{"compound": "Mg3Pd3Ga2", "space_group": "Cmcm", "method": "DFT (PBEsol)", "N(E) within ~0.4 eV of EF [states/eV per atom]": 0.349}
{"compound": "ditantalum pentoxide", "space_group": "Cmmm", "system": "Mo substituting for Ta (Mo(Ta)), 8.33% Mo doping", "method": "DFT (r2SCAN)", "lattice parameter a [angstrom]": 3.850, "b-axis lattice constant [angstrom]": 12.99, "lattice parameter c [angstrom]": 3.855, "mean dopant–neighbour distance over the 6 closest atoms [angstrom]": 1.973, "volume change per atom [%]": -0.063}
{"compound": "FeBi2F8(001) surface", "space_group": "C2/m", "system": "8.8-Å-thick slab", "method": "WC", "calculated band gap [eV]": 0.17}
{"compound": "Na2CdSTe(11-20) surface", "space_group": "P3m1", "system": "4.6-Å-thick slab", "method": "r2SCAN+SOC", "remark": "doubtful: it includes the strain energy of another functional's geometry", "surface energy σ [J/m^2]": 0.31}
{"compound": "Pt7Cu", "space_group": "Fm-3m", "system": "Mg substituting for Cu (Mg(Cu)), substitution level 1/4", "method": "hybrid DFT (HSE06)", "remark": "doubtful", "substitution energy E_sub [eV]": -2.31}
{"compound": "Sn2AgAu3In2Bi2", "space_group": "P3m1", "method": "DFT (PBEsol)", "N(E) within ~0.4 eV of EF [states/eV per atom]": 0.420}
{"compound": "Pb3S2Br2", "system": "(001) film, about 8 Å thick (on the ordered crystal's own axes)", "method": "DFT (PBEsol)", "valence band maximum below the vacuum level [eV]": 5.45}
{"compound": "barium metatitanate", "space_group": "P21/m", "system": "Sc substituting for Ba (Sc(Ba)), substitution level 1/6", "method": "DFT (r2SCAN)", "substitution energy E_sub [eV]": 0.39}
{"compound": "ZnCN2", "space_group": "R-3m", "method": "hybrid DFT (HSE06)", "lattice parameter a [angstrom]": 3.269, "lattice parameter c [angstrom]": 14.02, "volumetric mass density [g/cm³]": 4.049, "average nearest-neighbor distance ⟨dNN⟩ [angstrom]": 1.465, "shortest nearest-neighbor distance [angstrom]": 1.223}
{"compound": "coesite (silicon(IV) oxide)", "system": "Zn substituting for Si (Zn(Si)) (site 1 of 2), substitution level 1/8", "method": "DFT (LDA)", "remark": "doubtful: it includes the strain energy of another functional's geometry", "substitution energy E_sub [eV]": 9.25}
{"compound": "barium cuprate", "space_group": "P3121", "system": "neutral Ba vacancy defect (Vac(Ba)), 36-atom simulation cell", "method": "DFT (r2SCAN)", "N(E) within ~0.4 eV of EF [states/eV per atom]": 0.500}
{"compound": "Y5AgCu2", "space_group": "I4/mcm", "system": "neutral Cu vacancy, 32-atom cell", "method": "DFT (r2SCAN)", "N(E) within ~0.4 eV of EF [states/eV per atom]": 1.133}
{"compound": "CdHg3Se3S", "space_group": "R3m", "method": "PET-MAD-S 1.6 (machine-learned potential)", "arithmetic mean of the Voigt and Reuss shear moduli [GPa]": 13.27, "Young's modulus (Voigt–Reuss–Hill average) [GPa]": 36.50, "frequency of the highest optical mode at Γ in the computed cell [cm^-1]": 241.9, "ΔH_mix relative to CdHg3Se4 (P-43m) and CdHg3S4 (P-43m) [meV atom⁻¹]": 3.753, "Poisson's ratio νH in the Hill approximation": 0.375, "polycrystalline longitudinal sound velocity [km/s]": 3.050}
{"compound": "Ba2IrGaN", "space_group": "P4/mmm", "system": "O substituting for N (O(N)), 25% O doping", "method": "hybrid DFT (HSE06)", "remark": "doubtful: the cells may differ in a second way, such as a distortion that only some of them made, so their differences needn't come from the stated change", "N(E) within ~0.4 eV of EF [states/eV per atom]": 0.464}
{"compound": "MgHg2ZnS4(11-20) surface", "space_group": "R3m", "system": "6.0-Å-thick slab", "method": "DFT (r2SCAN)", "calculated band gap [eV]": 2.07}
{"compound": "potassium hexafluororhodate(IV)", "space_group": "P-3m1", "method": "hybrid DFT (HSE06)", "calculated band gap [eV]": 2.12}
{"compound": "CaCo3B2", "space_group": "P6/mmm", "system": "neutral B vacancy defect (Vac(B)), 36-atom cell, μi = μi(pure element)", "method": "hybrid DFT (HSE06)", "remark": "doubtful: it includes the strain energy of another functional's geometry", "defect formation enthalpy ΔHf [eV]": 3.00}
{"compound": "zinc metagermanate", "space_group": "Pnma", "system": "In substituting for Ge (In(Ge)), substitution level 1/8", "method": "r2SCAN+D3(BJ)-ATM", "substitution energy E_sub [eV]": 2.49}
{"compound": "Ni5Sn7", "space_group": "I4mm", "system": "In substituting for Sn (site 3 of 3), 1 in 21", "method": "DFT (r2SCAN)", "N(E) within ~0.4 eV of EF [states/eV per atom]": 0.394}
{"compound": "SrAu2Al2", "system": "(100) film, about 9 Å thick (on the ordered crystal's own axes), with Ge for the outermost Al", "method": "HISS+SOC", "remark": "doubtful", "N(E) within ~0.2 eV of EF [states/eV per atom]": 0.407}
{"compound": "LaScPd2Ga2", "system": "(10-10) surface slab, thickness of about 12 Å, with substitution of the outermost Ga by In", "method": "HISS", "WF [eV]": 4.45}
{"compound": "BaAg2ZnF8", "space_group": "P-1", "system": "neutral Ag vacancy, 36-atom cell", "method": "DFT (r2SCAN)", "N(E) within ~0.4 eV of EF [states/eV per atom]": 0.346}
{"compound": "Pd2AsSe", "space_group": "P21/c", "system": "neutral As vacancy, 32-atom cell", "method": "v2-sregTM", "N(E) within ~0.4 eV of EF [states/eV per atom]": 0.474}
{"compound": "rutile-type palladium difluoride(001) surface", "system": "6.9-Å-thick slab", "method": "WC", "remark": "doubtful: it includes the strain energy of another functional's geometry", "surface energy σ [J/m^2]": 0.75}
{"compound": "FeCoNiAl", "space_group": "F-43m", "system": "neutral Al-on-Ni antisite, 32-atom cell, from the pure elements", "method": "hybrid DFT (HSE06)", "remark": "doubtful: it includes the strain energy of another functional's geometry", "defect formation enthalpy ΔHf [eV]": 1.60}
{"compound": "In3Al4AsSb6", "space_group": "R3m", "system": "neutral interstitial Sb (Sb(i)), 42-atom simulation cell", "method": "hybrid DFT (HSE06)", "calculated gap between the highest occupied and lowest unoccupied levels [eV]": 0.000}
{"compound": "InSc3O6", "space_group": "Cm", "method": "DFT (r2SCAN)", "electron effective mass m* [m_e]": 0.70}
{"compound": "DyCuOSe", "space_group": "P4/nmm", "method": "HSE12s", "remark": "not the ground state", "highest spin magnetic moment among all atomic sites [μ_B]": 4.953}
{"compound": "K4NiPdTe4", "space_group": "C2/m", "method": "hybrid DFT (HSE06)", "mh* (harmonic average over directions) [m_e]": 0.471}
{"compound": "molybdenum mononitride", "space_group": "P63/mmc", "system": "La substituting for Mo (La(Mo)) (site 1 of 2), substitution level 1/16", "method": "DFT (PBEsol)", "N(E) within ~0.4 eV of EF [states/eV per atom]": 0.413}
{"compound": "Sn3Si5C4Ge4", "space_group": "Cm", "method": "DFT (LDA)", "N(E) within ~0.4 eV of EF [states/eV per atom]": 0.088}
{"compound": "YCd15Se16", "space_group": "Im-3m", "method": "r2SCAN+SOC", "N(E) within ~0.4 eV of EF [states/eV per atom]": 0.065}